At the r2SCAN meta-GGA level, rhombohedral Ca3Pd8Zn in R3m shows a formation energy of -0.57 eV atom⁻¹.
According to r2SCAN meta-GGA, Mg6Ir7Al16 in Fm-3m (remark: metallic, and in good metals electrons carry most of the heat) has a B/G of 2.03, a P-wave velocity V_P of 5.79 km s⁻¹, a transverse acoustic velocity of 3.15 km s⁻¹, an average sound velocity of 3.52 km s⁻¹, a Debye temperature T_D of 417 K and a minimum lattice thermal conductivity of 1.1 W/(m·K).